Computed values

| Compound | Symmetry | expt. | Theory | B0 [GPa] |
|---|---|---|---|---|
| awaruite (FeNi3) | - | - | SevenNet-l3i5 (machine-learned potential) | 197 |
| cubic tantalum carbide | - | bulk modulus 330 GPa | LAK | 330 |
| TaMoGeSi3 | Amm2 | - | PET-OMat-S (machine-learned potential) | 177 |
| InGa2AlSb4 | R3m | - | MACE-MPA-0 (machine-learned potential) | 47 |